CsCl-type GaRu
functional: DFT-PBEsol
remark: without LO-TO splitting
highest phonon wavenumber at q = 0 (without LO–TO splitting): 223 cm-1

ZrTi7Si8 (space group Amm2)
functional: PET-OMAD-S (machine-learned potential)
lowest ω_opt(Γ) (< 0 if imaginary): -47.02 cm-1

cobalt chloride, nanosheet, in-plane uniaxial ε = +2%, ⊥ shortest lattice translation
functional: DFT-r2SCAN
conduction band minimum below the vacuum level: 5.43 eV

trigonal BaBVO5 (space group P3_221)
functional: PBE+U
formation energy per atom: -2.90 eV per atom